According to DFT (r2SCAN), a single vacancy complexed with a substitutional C dopant in Ge (trigonal C_3v center with net charge -3, cell parameters taken from experiment) has a mean distance from C to 3 Ge neighbours (for the defect's C, 64-site cell, one k-point) of 1.993 Å and a net spin moment of 1 μB.